According to transition-state theory on r²SCAN+rVV10 (no better than guessing on published processes), the initial uptake of Mo(CO)6 after the inhibitor hexafluoroacetylacetone (enol) (100 Pa; a layer with a one-molecule gap in each cell wherever it stays) on bare Mo(110) surface relative to amorphous SiO2 with 4.1 OH nm⁻² (precursor partial pressure 10 Pa) (remark: this method missed its lab check on sticking probabilities; first steps on ideal surfaces, not a film's selectivity; one patch of a glass that a learned potential made; the slab has a lower form; this approach missed its lab check on selectivity; uptake on Mo(110) is rough) has a log10 of the uptake rate on Mo(110) over that on SiO2 (150 °C) of 9.9, a log10 of the uptake rate on Mo(110) over that on SiO2 (250 °C) of 8.8 and a log10 of the uptake rate on Mo(110) over that on SiO2 (350 °C) of 7.7.